Calculated properties

Within DFT (r2SCAN), amorphous ZrO2 covered by HfTa (remark: a learned potential made the glass) is found to have a work function of the metal surface exposed by separating the interface of 3.67 eV and an unrelaxed W_sep of 4.20 J/m².

amorphous HfO2 covered by AlTa was studied in DFT (r2SCAN) (remark: a learned potential made the glass), where its work function of the metal surface exposed by separating the interface equals 4.20 eV and its unrelaxed W_sep equals 2.25 J/m².

amorphous Al2O3 covered by Co3Ag was studied in DFT (r2SCAN) (remark: a learned potential made the glass), where its work function of the metal surface exposed by separating the interface equals 3.99 eV and its unrelaxed W_sep equals 0.710 J/m².

CoSn on amorphous HfO2 was studied in DFT (r2SCAN) (remark: a learned potential made the glass), where its work function of the metal surface exposed by separating the interface equals 4.36 eV and its unrelaxed W_sep equals 0.429 J/m².

amorphous ZrO2 covered by CoSn was studied in DFT (r2SCAN) (remark: a learned potential made the glass), where its work function of the metal surface exposed by separating the interface equals 4.32 eV and its unrelaxed W_sep equals 0.384 J/m².

amorphous ZrO2 covered by Al3Mn was studied in DFT (r2SCAN) (remark: a learned potential made the glass), where its work function of the metal surface exposed by separating the interface equals 4.19 eV and its unrelaxed W_sep equals 1.85 J/m².

Ti on amorphous ZrO2 was studied in DFT (r2SCAN) (remark: a learned potential made the glass), where its work function of the metal surface exposed by separating the interface equals 3.74 eV and its unrelaxed W_sep equals 4.97 J/m².

amorphous HfO2 covered by Ni3Sr was studied in DFT (r2SCAN) (remark: a learned potential made the glass), where its work function of the metal surface exposed by separating the interface equals 2.57 eV and its unrelaxed W_sep equals 2.16 J/m².